Calculated properties

We ran ωB97M-V//ωB97X-D3(BJ) on electron-impact ion-pair formation from gas-phase Co(SiCl3)(CO) producing Co(SiCl3)⁻ and CO⁺ (remark: not checked against measurements; a ground state's spin is unsure) and found that its minimum energy thermochemically required for the reaction at 0 K is 13.97 eV. When the gas-phase ion-pair formation e⁻ + Ge(NMe2)4 → Ge(NMe2)3⁺ + NMe2⁻ + e⁻ is calculated with ωB97M-V//ωB97X-D3(BJ) (remark: not checked against measurements), the minimum energy thermochemically required for the reaction at 0 K is 8.27 eV. We ran ωB97M-V//ωB97X-D3(BJ) on the gas-phase dissociative ionization e⁻ + Sn(NHMe)4 → Sn(NHMe)3⁺ + NHMe + 2 e⁻ (remark: not checked against measurements) and found that its minimum energy thermochemically required for the reaction at 0 K is 9.02 eV. When the gas-phase dissociative ionization e⁻ + RhCp(CNMe) → Rh(CNMe) + Cp⁺ + 2 e⁻ (CNMe: methyl isocyanide) is calculated with r2SCAN-D4//ωB97X-D3(BJ) (remark: not checked against measurements; a ground state's spin is unsure), the minimum energy thermochemically required for the reaction at 0 K is 11.25 eV. We ran B2GP-PLYP-D3(BJ)//ωB97X-D3(BJ) on the gas-phase ion-pair formation e⁻ + TaO(NH2)2 → Ta(NH2)2⁺ + O⁻ + e⁻ (remark: not checked against measurements; a ground state's spin is unsure) and found that its minimum energy thermochemically required for the reaction at 0 K is 13.38 eV. When the gas-phase dissociative ionization e⁻ + ReF4 → ReF3 + F⁺ + 2 e⁻ is calculated with ωB97M-V//ωB97X-D3(BJ) (remark: not checked against measurements), the minimum energy thermochemically required for the reaction at 0 K is 21.99 eV. When the gas-phase dissociative electron attachment e⁻ + GaMe(SiMe3) → Ga(SiMe3) + CH3⁻ is calculated with PBE0-D3(BJ)//ωB97X-D3(BJ) (remark: not checked against measurements), the minimum energy thermochemically required for the reaction at 0 K is 1.93 eV. We ran r2SCAN-D4//ωB97X-D3(BJ) on the gas-phase dissociative ionization e⁻ + Hdmamp → CH3C(CH2)(CH3)OH + NMe2⁺ + 2 e⁻ (parent molecule: 1-dimethylamino-2-methyl-2-propanol) (remark: a ground state's spin is unsure; the ion is taken intact, though it has a lower isomer) and found that its minimum energy thermochemically required for the reaction at 0 K is 11.56 eV. We ran B2GP-PLYP-D3(BJ)//ωB97X-D3(BJ) on the gas-phase electron-impact dissociative ionization e + CHF=CH → F⁺ + C2H2 + 2e (parent molecule: 2-fluorovinyl radical) (remark: not checked against measurements) and found that its minimum energy thermochemically required for the reaction at 0 K is 19.22 eV. We ran PBE0-D3(BJ)//ωB97X-D3(BJ) on the gas-phase dissociative electron attachment e⁻ + YMe2 → YMe + CH3⁻ (remark: not checked against measurements) and found that its minimum energy thermochemically required for the reaction at 0 K is 2.61 eV. When dissociative ionization of gaseous RuCl2(NH2) by electron impact to give RuCl2 + NH2⁺ + 2 e⁻ is calculated with ωB97M-V//ωB97X-D3(BJ) (remark: not checked against measurements), the minimum energy thermochemically required for the reaction at 0 K is 13.29 eV. When dissociative ionization of gas-phase CClBr3 by electron impact to give CClBr2⁺ + Br + 2e⁻ is calculated with ωB97M-V//ωB97X-D3(BJ), the minimum energy thermochemically required for the reaction at 0 K is 10.05 eV. We ran r2SCAN-D4//ωB97X-D3(BJ) on the gas-phase dissociative ionization e⁻ + GeMeCl3 → GeMeCl2 + Cl⁺ + 2 e⁻ (remark: not checked against measurements) and found that its minimum energy thermochemically required for the reaction at 0 K is 16.97 eV. When the electron-induced heterolytic cleavage C2HF5 → CF3CHF⁺ + F⁻ in the gas phase (parent molecule: pentafluoroethane) is calculated with CCSD(T)//ωB97X-D3(BJ) (remark: not checked against measurements), the minimum energy thermochemically required for the reaction at 0 K is 11.32 eV. When dissociative ionization of gaseous IrBr(CO)2 by electron impact to give IrBr(CO) + CO⁺ + 2 e⁻ is calculated with PBE0-D3(BJ)//ωB97X-D3(BJ) (remark: not checked against measurements; includes a large, rough spin-orbit shift), the minimum energy thermochemically required for the reaction at 0 K is 16.66 eV. When gas-phase dissociative attachment (e + CoH(CO)3 → CO + CoH(CO)2⁻) is calculated with r2SCAN-D4//ωB97X-D3(BJ) (remark: not checked against measurements; the double hybrid and the other functionals disagree), the minimum energy thermochemically required for the reaction at 0 K is 0.19 eV.